DFT results

- Ti2TaMo2 (R-3m), (0001) surface, 13.9 Å film: r²SCAN+SOC density of states within about 0.2 eV of the Fermi energy 1.159 states/eV per atom
- Sc4Y (I4/m), (110) slab, 5.2 Å thick: HSE06 density of states within about 0.2 eV of the Fermi energy 1.466 states/eV per atom
- CuInSn (P4/nmm): r²SCAN+D3(BJ) density of states within about 0.2 eV of the Fermi energy 0.383 states/eV per atom
- θ-tantalum(III) nitride, (11-20) slab, 5.9 Å thick: PBEsol density of states within about 0.2 eV of the Fermi energy 0.561 states/eV per atom
- AlCa2Si (Amm2), (010) slab, 15.5 Å thick: HISS density of states within about 0.2 eV of the Fermi energy 0.292 states/eV per atom
- La2Rh (R-3m), (11-20) surface, 4.2 Å film: r2SCAN density of states within about 0.2 eV of the Fermi energy 1.474 states/eV per atom
- AuPd2Ba (R-3m): v2-sregTM density of states within about 0.2 eV of the Fermi energy 0.369 states/eV per atom, average Fermi velocity 7.704 10⁵ m/s
- VMoP2 (P-3m1), (10-10) surface, 5.4 Å film: MS1 density of states within about 0.2 eV of the Fermi energy 0.707 states/eV per atom
- EuCdSn (P63mc): PBEsol (remark: doubtful) density of states within about 0.2 eV of the Fermi energy 1.540 states/eV per atom
- Zn5Ag4Hf (P4/mmm), (110) slab, 8.7 Å thick: PBEsol (remark: doubtful) density of states within about 0.2 eV of the Fermi energy 0.466 states/eV per atom
- GdFeC2 (Amm2), (010) surface, 13.5 Å film: PBEsol (remark: doubtful) density of states within about 0.2 eV of the Fermi energy 0.541 states/eV per atom, spin polarization near the Fermi level -10.21 %, maximum spin magnetic moment on a single atom 6.888 Bohr magnetons
- AlV4MgC2 (P-6m2), (11-20) slab, 7.3 Å thick: r2SCAN density of states within about 0.2 eV of the Fermi energy 0.722 states/eV per atom
- Ti5Se4 (I4/m): OFR2 density of states within about 0.2 eV of the Fermi energy 0.755 states/eV per atom
- HoTiGe (P4/nmm), (100) surface, 4.0 Å film: PBEsol density of states within about 0.2 eV of the Fermi energy 2.363 states/eV per atom, spin polarization near the Fermi level -55.61 %, maximum spin magnetic moment on a single atom 3.487 Bohr magnetons
- In6Cu3Co (P3m1): PBEsol density of states within about 0.2 eV of the Fermi energy 0.330 states/eV per atom
- SrAg2Zn (R3m): LDA density of states within about 0.2 eV of the Fermi energy 0.404 states/eV per atom, average Fermi velocity 7.920 10⁵ m/s, polycrystalline shear modulus in the Voigt-Reuss-Hill approximation 21.10 GPa, Hill-averaged Young's modulus 56.16 GPa, elastic stiffness coefficient c11 113.1 GPa, elastic stiffness coefficient c12 57.79 GPa